Crystal; Symmetry; Case; Theory; Remark; ΔHf [eV/atom]
rhombohedral H1 Na1 Nb2 O6; R3, no. 146; -; GGA-PBE; -; -2.2
tetragonal Li-Zn compound Li3Zn; I4/mmm, no. 139; -; GGA-PBEsol; -; -0.1
monoclinic ordered GeS0.5Se1.5; C2, no. 5; -; LAK; doubtful: it includes the strain energy of another functional's geometry; -0.3
Mo2Se3Te; P-3m1; -; r2SCAN+rVV10; doubtful: it includes the strain energy of another functional's geometry; -0.6
hexagonal MgZn2O3 (magnesium zinc oxide); P63mc, no. 186; -; GGA-PBEsol; -; -1.9
monoclinic Mg-Tl-In compound Mg10TlIn; C2, no. 5; -; r²SCAN; -; 0.0
tetragonal Li6 S8 Si1 W1; P-42m, no. 111; -; r²SCAN; -; -1.1
orthorhombic Ag3 Br1 S1; Fmm2, no. 42; -; MS2; doubtful: it includes the strain energy of another functional's geometry; -0.1
orthorhombic CuCrTiTe4 (copper chromium titanium telluride); Ima2, no. 46; -; BLYP; doubtful: it includes the strain energy of another functional's geometry; -0.3
cubic Cs-Bi compound CsBi2; Fd-3m, no. 227; -; GGA-PBEsol; -; -0.3
Ga2Al4PAs5; Cm; -; r²SCAN; doubtful: it includes the strain energy of another functional's geometry; -0.6
Ag2InSn; P3m1; -; GGA-PBEsol; -; 0.1
orthorhombic C1 Hf3 P3 Zr1; Amm2, no. 38; -; GGA-PBEsol; doubtful: it includes the strain energy of another functional's geometry; -1.2
TiPdAgGa; F-43m; -; PET-MAD-S 1.6 (machine-learned potential); -; -0.3
Ga4Al3As7; Cm; Cm order with 52% unlike pairs; GGA-PBEsol; doubtful: it includes the strain energy of another functional's geometry; -0.4
BaGa2O4; Cc; -; GGA-PBE; doubtful: it includes the strain energy of another functional's geometry; -2.2
tetragonal CdSn2ZnO4 (cadmium tin zinc oxide); P4mm, no. 99; -; PBE+D3(BJ); -; -1.1
orthorhombic Ge1 Si1 V1; Fdd2, no. 43; -; r²SCAN; doubtful: it includes the strain energy of another functional's geometry; -0.2
rhombohedral Al3 As4 In2 Sb1; R3m, no. 160; -; DFT-LDA; doubtful: it includes the strain energy of another functional's geometry; -0.3
tetragonal NdMn2Si2 (neodymium manganese silicide); I4/mmm, no. 139; -; PET-OMat-S (machine-learned potential); -; -0.6
hexagonal KHgSb (potassium mercury antimonide); P63/mmc, no. 194; -; PBE+D3(BJ); doubtful: it relaxed to a cell whose proportions differ from the given one's by over 8%; -0.4
Sr2OsO2S2; Imm2; -; MACE-MPA-0 (machine-learned potential); -; -1.6
NaInBr4; P3m1; -; PBE+D3(BJ); -; -1.0
AuCo2Sn; P-6m2; -; GGA-PBE; doubtful: it includes the strain energy of another functional's geometry; 0.3